First-principles data

Compound & Symmetry & Theory & Result \\
\hline
BaZr$_{4}$Se$_{8}$ & R-3m & r²SCAN+rVV10 & free-carrier plasma energy without interband screening 2.68 eV; lowest principal unscreened plasma frequency 0.68 eV; ħω of the lowest plasmon 1.18 eV; optical transparency window width ΔE above the plasmon 0.48 eV; absorptance averaged over the solar spectrum in the opaque limit 68 %; VLT (10 nm film) 50 % \\
Er$_{6}$Cu$_{16}$Al$_{7}$ & Fm-3m & DFT (r2SCAN) & free-carrier plasma energy without interband screening 2.38 eV; ħω of the lowest plasmon 14.85 eV; −ε′/ε″ (633 nm) 0.61; absorptance averaged over the solar spectrum in the opaque limit 35 %; VLT (10 nm film) 32 %; absorptive part ε$_{2}$ of the interband dielectric function averaged from 800 to 2500 nm 59 \\
Ca2SnBi & P4/mmm & r²SCAN+rVV10 & free-carrier plasma energy without interband screening 6.34 eV; lowest principal unscreened plasma frequency 2.99 eV; ħω of the lowest plasmon 11.27 eV; −ε′/ε″ (633 nm) 0.46; absorptance averaged over the solar spectrum in the opaque limit 37 %; VLT (10 nm film) 53 % \\
Ba$_{3}$Ga$_{3}$Si$_{2}$ & Cmcm & DFT (r2SCAN) & free-carrier plasma energy without interband screening 2.16 eV; lowest principal unscreened plasma frequency 1.29 eV; ħω of the lowest plasmon 10.96 eV; absorptance averaged over the solar spectrum in the opaque limit 54 %; VLT (10 nm film) 31 %; width of the energy range where the principal components of Re ε differ in sign 0.23 eV \\
Y$_{3}$Mg$_{3}$CuGaAl & P-6 & DFT (r2SCAN) & free-carrier plasma energy without interband screening 3.04 eV; lowest principal unscreened plasma frequency 1.85 eV; ħω of the lowest plasmon 12.68 eV; −ε′/ε″ (633 nm) 0.33; absorptance averaged over the solar spectrum in the opaque limit 39 %; VLT (10 nm film) 25 % \\
Mg$_{2}$Pt$_{5}$Cu & I4/mmm & DFT (r2SCAN) & free-carrier plasma energy without interband screening 5.91 eV; lowest principal unscreened plasma frequency 5.70 eV; −ε′/ε″ (633 nm) 0.24; absorptance averaged over the solar spectrum in the opaque limit 33 %; VLT (10 nm film) 20 %; width of the energy range where the principal components of Re ε differ in sign 0.00 eV \\
LaSc$_{2}$Ir$_{9}$ & R-3m & DFT (r2SCAN) & free-carrier plasma energy without interband screening 3.20 eV; lowest principal unscreened plasma frequency 3.12 eV; −ε′/ε″ (633 nm) 0.23; absorptance averaged over the solar spectrum in the opaque limit 33 %; VLT (10 nm film) 13 %; width of the energy range where the principal components of Re ε differ in sign 0.00 eV \\
Sc$_{2}$Ni$_{3}$Ge$_{4}$ & Cmce & DFT (r2SCAN) & free-carrier plasma energy without interband screening 3.34 eV; lowest principal unscreened plasma frequency 3.11 eV; ħω of the lowest plasmon 17.55 eV; −ε′/ε″ (633 nm) 0.07; absorptance averaged over the solar spectrum in the opaque limit 43 %; VLT (10 nm film) 27 % \\
LaTa$_{2}$O$_{6}$ & C2/m & DFT (r2SCAN) & free-carrier plasma energy without interband screening 2.38 eV; lowest principal unscreened plasma frequency 0.05 eV; ħω of the lowest plasmon 2.00 eV; interband threshold energy E$_{ib}$ 4.92 eV; optical transparency window width ΔE above the plasmon 2.92 eV; absorptance averaged over the solar spectrum in the opaque limit 71 % \\
ScZnInGa & Pmmm & DFT (r2SCAN) & free-carrier plasma energy without interband screening 5.66 eV; lowest principal unscreened plasma frequency 5.41 eV; ħω of the lowest plasmon 13.32 eV; −ε′/ε″ (633 nm) 0.28; absorptance averaged over the solar spectrum in the opaque limit 35 %; VLT (10 nm film) 13 % \\
Ag$_{5}$Sb & Cmmm & DFT (r2SCAN) & free-carrier plasma energy without interband screening 6.35 eV; lowest principal unscreened plasma frequency 5.95 eV; −ε′/ε″ (633 nm) 0.57; absorptance averaged over the solar spectrum in the opaque limit 30 %; VLT (10 nm film) 28 %; width of the energy range where the principal components of Re ε differ in sign 0.00 eV \\
Co2NiAl4 & R-3m & DFT (r2SCAN) & free-carrier plasma energy without interband screening 4.31 eV; lowest principal unscreened plasma frequency 2.36 eV; ħω of the lowest plasmon 18.26 eV; −ε′/ε″ (633 nm) 0.38; absorptance averaged over the solar spectrum in the opaque limit 42 %; VLT (10 nm film) 35 % \\